Calculated properties

RPBE run on B2 CoAl (space group Pm-3m), +2% uniaxial strain along [111] finished: average volume per atom = 12.1 A^3/atom
Stillinger-Weber (force field) run on Cd4SSeTe2 (space group Pm) finished: B_0 = 49 GPa
revPBE+SOC run on Ni3Cu3Sn2 (space group Pm), -3% uniaxial strain along [100], other dimensions held finished: average DOS within approximately ±0.2 eV of the Fermi level = 0.477 states/eV per atom
PBE run on HfO2 (space group Pca21) (remark: doubtful) finished: average nearest-neighbor distance = 2.082 Å, unit-cell parameter a = 5.287 Å, unit-cell parameter b = 5.074 Å, cell parameter along the c axis = 5.102 Å, avg. NN distance at the Hf site (7 neighbors) = 2.166 Å